Crystal & Symmetry & System & Theory & Remark & CBM effective mass [m0] \\
\hline
trigonal TiSiC$_{2}$ & P3m1 & biaxially strained by +1.5% in the (0001) plane & optB88-vdW & - & 0.88 \\
Al2SeS & - & sheet & r²SCAN & - & 0.53 \\
cubic Cr$_{4}$ZnCoO$_{8}$ & F$\bar{4}$3m & - & r²SCAN & - & 1.85 \\
rhombohedral SnC$_{3}$Si & R3m & under 8 GPa pressure & DFT-LDA & - & 0.24 \\
germanium monosulfide & - & atomically thin sheet & DFT-LDA & - & 0.17 \\
tetragonal HfTiSr$_{2}$O$_{6}$ & I4/m & - & revPBE & doubtful & 0.83 \\
monoclinic AlNiLa$_{2}$O$_{6}$ & C2/m & - & r²SCAN & - & 1.65 \\
Bi2Te2S & - & sheet & GLLB-SC & - & 0.12 \\
cubic calcium titanate & - & - & r²SCAN & - & 0.60 \\
Sc2Se2Te & - & sheet, +3.6% biaxial strain in its plane & GGA-PBEsol & - & 0.93 \\
PdPtS$_{4}$ & - & atomically thin sheet, +1.5% in-plane biaxial strain & rev-vdW-DF2 & - & 0.42 \\
monoclinic GaIn$_{7}$P$_{6}$As$_{2}$ & Pm & - & DFT-LDA & - & 0.03 \\
tetragonal InScY$_{2}$N$_{4}$ & P4mm & - & GGA-PBE & - & 0.23 \\
InAsO4 & P3121 & - & GGA-PBEsol & - & 0.37 \\
In$_{2}$AlGaSb$_{3}$As & Amm2, no. 38 & - & r²SCAN & doubtful: the gap is so narrow that the bands may be inverted & 0.05 \\
monoclinic AlGaInP$_{3}$ & Cm & -1% strain applied along the [010] axis & GGA-PBEsol & doubtful & 0.34 \\